We ran PET-MAD-S 1.6 (machine-learned potential) on Au$_2$CuIn in Fm$\bar{3}$m, no. 225 and found that its arithmetic mean of the Voigt and Reuss shear moduli is 6.86 GPa, its E$_{Hill}$ is 20.18 GPa, its elastic stiffness constant C$_{11}$ is 117.6 GPa, its elastic stiffness constant C$_{12}$ is 116.7 GPa, its elastic stiffness constant C$_{44}$ is 20.68 GPa and its Hill-averaged Poisson ratio is 0.471.
When S$_6$SeTa$_2$TeZr$_2$ in Cm, no. 8 is calculated with r²SCAN, the atomic volume is 23.8 Å3/atom.
When TiSeS4 in P2/m (-2.4% biaxial strain in the (100) plane) is calculated with r²SCAN+D3(BJ), the median energy of optical transitions is 2.512 eV, the strain energy is 13.75 meV per atom and the mean in-plane stress σ$_∥$ (positive = tensile) is -4.546 GPa.
When CoHfMnRh in F$\bar{4}$3m, no. 216 is calculated with GGA-PBEsol, the elastic stiffness constant C$_{12}$ is 163.4 GPa, the elastic stiffness constant C$_{44}$ is 90.88 GPa, the maximum atom-resolved spin moment is 3.517 μ_B, the Hill-averaged Poisson ratio is 0.353, the polycrystalline longitudinal sound velocity is 4.798 km/s and the transverse sound velocity v$_t$ of the polycrystalline aggregate is 2.285 km/s.